Computed values

## Pd2NiAu3Sn6 (C2/m), (110) face, thickness t = 12.1 Å
HSE06 results
remark: doubtful: it includes the strain energy of another functional's geometry
surface energy: 0.9 J/m2